First-principles data

FrK2AgAu2Bi2 in C2/m by HSE06 hybrid DFT => modulus of rigidity (Hill average) 9.24 GPa, polycrystalline Young's modulus (Hill) 23.50 GPa, enthalpy of mixing ΔH$_{mix}$ from the R$\bar{3}$m end members FrK$_2$Au$_3$Bi$_2$ and FrK$_2$Ag$_3$Bi$_2$ -6.059 meV/atom, Poisson's ratio (Voigt–Reuss–Hill average) 0.271, v$_L$ (polycrystal) 2.015 km/s, polycrystalline transverse sound velocity 1.129 km/s
BeLiNaGeSe$_4$ in I$\bar{4}$ by r2SCAN meta-GGA => modulus of rigidity (Hill average) 14.77 GPa, polycrystalline Young's modulus (Hill) 39.25 GPa, stiffness matrix element C11 71.32 GPa, stiffness matrix element C12 25.99 GPa, stiffness matrix element C13 32.78 GPa, stiffness matrix element C33 36.83 GPa
CGe3 in Pmmn by MACE-MPA-0 (machine-learned potential) (remark: doubtful: it relaxed to a cell whose proportions differ from the given one's by over 8%) => modulus of rigidity (Hill average) 36.15 GPa, polycrystalline Young's modulus (Hill) 98.64 GPa, frequency of the highest optical mode at Γ in the computed cell 513.1 cm-1, Poisson's ratio (Voigt–Reuss–Hill average) 0.364, H$_V$ (empirical estimate) 5.458 GPa, v$_L$ (polycrystal) 5.477 km/s
Ag$_3$Pt$_2$ScHf$_2$ in Amm2 by MACE-MPA-0 (machine-learned potential) => modulus of rigidity (Hill average) 37.72 GPa, polycrystalline Young's modulus (Hill) 100.5 GPa, frequency of the highest optical mode at Γ in the computed cell 181.1 cm-1, enthalpy of mixing ΔH$_{mix}$ from the P$\bar{6}$2m end members Sc$_3$Pt$_2$Ag$_3$ and Hf$_3$Pt$_2$Ag$_3$ -2.546 meV/atom, Poisson's ratio (Voigt–Reuss–Hill average) 0.332, v$_L$ (polycrystal) 3.538 km/s